Al2PBr, sheet
functional: r²SCAN
ionization potential: 4.98 eV